Simulation summary

C<sub>6</sub>H<sub>8</sub>AgBF<sub>4</sub>N<sub>4</sub> in P-1
functional: HSE06
calculated energy band gap: 4.78 eV

Hf6NbAl5 in Cmmm
functional: r2SCAN
N(E<sub>F</sub>) including spin-orbit coupling: 0.63 per eV per atom
spin-orbit-corrected cohesive energy E<sub>coh</sub>: 5.37 eV/atom

KAgMoBr<sub>6</sub> in C2/c
functional: r²SCAN+U+rVV10
number of electrons in occupied 3p states per K atom: 6.0
K 3p-band center vs. VBM (occupied states): -12.41 eV
number of electrons in occupied 4d states per Ag atom: 9.6
Ag 4d-band center vs. VBM (occupied states): -3.19 eV
number of electrons in occupied 4d states per Mo atom: 4.6
Mo 4d-band center vs. VBM (occupied states): -2.63 eV

C9H12LiNO3 in #2
functional: r²SCAN+rVV10
K<sub>0</sub>: 13 GPa

La<sub>2</sub>Ir<sub>3</sub>Al<sub>5</sub> in Ibam
functional: r2SCAN
imaginary part of the interband dielectric function at 3 eV: 14
imaginary part of the interband dielectric function at 5 eV: 10

Ca<sub>3</sub>Cr<sub>2</sub>O<sub>7</sub> in I4/mmm
functional: HSE06
calculated energy band gap: 2.31 eV

KAs<sub>4</sub>O<sub>6</sub>(N<sub>3</sub>) in P6/mmm
functional: r2SCAN
stiffness matrix element C<sub>11</sub>: 155 GPa
stiffness matrix element C<sub>12</sub>: 62.0 GPa
stiffness matrix element C<sub>13</sub>: 8.5 GPa
stiffness matrix element C<sub>33</sub>: 29.1 GPa
stiffness matrix element C<sub>44</sub>: 1.5 GPa

Ca<sub>2</sub>LaPt<sub>2</sub> in P2<sub>1</sub>/m
functional: r2SCAN
reflectivity at 450 nm: 33 %
reflectivity at 550 nm: 47 %
reflectivity at 633 nm: 49 %
reflectivity at 650 nm: 50 %